Simulation summary

formula, symmetry, functional, result
rhombohedral Ca3Ni7C2, R-3m, r²SCAN, shear modulus G 52 GPa; Young's modulus of elasticity 137 GPa
cubic cesium potassium antimonide, -, r²SCAN+rVV10, bulk modulus K 16 GPa
Ca3MgO4, Cmmm, HSE, calculated bandgap energy 5.61 eV
monoclinic Ba2SiSe4(10-1) surface, P21/m, r²SCAN+rVV10, valence band maximum below the vacuum level 4.33 eV